compound & symmetry & method & result \\
\hline
Sr7Ca & Fm-3m & DFT (r2SCAN) & NN Sr–Ca separation 4.28 Å; nearest-neighbour spacing d(Sr–Sr) 4.28 Å \\
Sr2Pt(OH)8 & P21/c & DFT (r2SCAN) & NN O–H separation 0.97 Å; NN Pt–O separation 2.02 Å; NN Sr–O separation 2.49 Å \\
BaSr2MnS4 & Cmcm & r2SCAN+rVV10 & NN Mn–S separation 2.36 Å; NN Sr–S separation 2.89 Å; NN Ba–S separation 3.25 Å \\
BaSrPd & F-43m & DFT (r2SCAN) & NN Ba–Pd separation 3.31 Å; NN Sr–Pd separation 3.31 Å \\
Cu2FePd6 & C2/m, monoclinic & DFT (r2SCAN) & NN Fe–Pd separation 2.56 Å; NN Pd–Cu separation 2.61 Å \\
Bi4Th3 & I-43d, cubic & r2SCAN+rVV10 & NN Th–Bi separation 3.28 Å \\
Rb2ThPuS4 & P2/m & r2SCAN+rVV10 & NN Th–S separation 2.79 Å; NN Pu–S separation 2.87 Å; NN Rb–S separation 3.29 Å \\
Cr2O12P3 & P21/c, monoclinic & r2SCAN+U & NN P–O separation 1.51 Å; NN Cr–O separation 1.83 Å \\
AcCl6Cs2Na & P21/c, monoclinic & r2SCAN+rVV10 & NN Na–Cl separation 2.75 Å; NN Ac–Cl separation 2.86 Å; NN Cs–Cl separation 3.50 Å \\
AgBaGaMg2 & I4mm, tetragonal & DFT (r2SCAN) & NN Ag–Ga separation 2.68 Å; NN Mg–Ga separation 2.79 Å; NN Ba–Ga separation 3.62 Å \\
C20H26N4 & P-1 & r2SCAN+rVV10 & NN C–H separation 1.08 Å; NN C–N separation 1.33 Å; nearest-neighbour spacing d(N–N) 1.35 Å; nearest-neighbour spacing d(C–C) 1.39 Å \\
F6HgRhTl & P312, trigonal & DFT (r2SCAN) & NN Rh–F separation 1.98 Å; NN Hg–F separation 2.33 Å; NN Tl–F separation 2.75 Å \\